[HSE06 with spin-orbit coupling where it matters, at 300 K] ottemannite tin sesquisulfide: density of states effective mass of holes calculated with the HSE06 hybrid functional = 1.48 mₑ, m*_DOS,e (HSE06) = 2.63 mₑ
[HSE06 with spin-orbit coupling where it matters, at 300 K] MgCd₂S₃ (space group Cmc2₁): density of states effective mass of holes calculated with the HSE06 hybrid functional = 1.80 mₑ
[HSE06 with spin-orbit coupling where it matters, at 300 K] GeP₂S₆ (space group R3): density of states effective mass of holes calculated with the HSE06 hybrid functional = 8.53 mₑ
[HSE06 with spin-orbit coupling where it matters, at 300 K] ScInS₃ (space group Cmc2₁): density of states effective mass of holes calculated with the HSE06 hybrid functional = 0.91 mₑ
[HSE] Ba₂PrInSe₅ (space group Cmc2₁) (remark: without spin-orbit coupling): density of states effective mass of holes calculated with the HSE06 hybrid functional = 1.11 mₑ, m*_DOS,e (HSE06) = 0.26 mₑ, p-type Fermi surface complexity factor calculated with the HSE06 hybrid functional = 1.4, minimum effective mass of holes over all directions at the HSE06 level = 0.40 mₑ, HSE06-calculated hole mass mh along the highest-mass direction = 2.43 mₑ, minimum vertical separation between the two highest valence bands near the VBM (HSE06) = 0.00 eV
[HSE06 with spin-orbit coupling where it matters, at 300 K] BiSbSe₃ (space group Pnma): density of states effective mass of holes calculated with the HSE06 hybrid functional = 2.79 mₑ
[HSE] In₃AsP₂ (space group Cc): density of states effective mass of holes calculated with the HSE06 hybrid functional = 0.66 mₑ, p-type Fermi surface complexity factor calculated with the HSE06 hybrid functional = 1.5, minimum effective mass of holes over all directions at the HSE06 level = 0.44 mₑ, HSE06-calculated hole mass mh along the highest-mass direction = 0.53 mₑ, minimum vertical separation between the two highest valence bands near the VBM (HSE06) = 0.01 eV, assured valence-band Fermi surface complexity factor Nv*K* from HSE06 = 1.5
[HSE06 with spin-orbit coupling where it matters, at 300 K] ZnAlPSe (space group R3m): density of states effective mass of holes calculated with the HSE06 hybrid functional = 0.78 mₑ
[HSE06 with spin-orbit coupling where it matters, at 300 K] SbAsSe₃ (space group Pnma): density of states effective mass of holes calculated with the HSE06 hybrid functional = 1.01 mₑ
[HSE06 with spin-orbit coupling where it matters, at 300 K] C4N6 (space group Cmce): density of states effective mass of holes calculated with the HSE06 hybrid functional = 4.33 mₑ, m*_DOS,e (HSE06) = 3.17 mₑ
[HSE06 with spin-orbit coupling where it matters, at 300 K] calcite-type gallium borate (space group R3̄c): density of states effective mass of holes calculated with the HSE06 hybrid functional = 6.77 mₑ
[HSE06 with spin-orbit coupling where it matters, at 300 K] CaAu₂O₄ (space group I4₁/a): density of states effective mass of holes calculated with the HSE06 hybrid functional = 3.15 mₑ
[HSE06 with spin-orbit coupling where it matters, at 300 K] Li₂SnSiS₄ (space group I4̄2m), carriers: holes: density of states effective mass of holes calculated with the HSE06 hybrid functional = 1.80 mₑ
[HSE06 with spin-orbit coupling where it matters, at 300 K] NaGaP (space group C2/m), carriers: holes: density of states effective mass of holes calculated with the HSE06 hybrid functional = 1.19 mₑ
[HSE06 with spin-orbit coupling where it matters, at 300 K] Bi₂In₂Se₅ (space group R3m), carriers: holes: density of states effective mass of holes calculated with the HSE06 hybrid functional = 0.21 mₑ
[HSE06 with spin-orbit coupling where it matters, at 300 K] AgRhS2 (space group P21/m): density of states effective mass of holes calculated with the HSE06 hybrid functional = 5.40 mₑ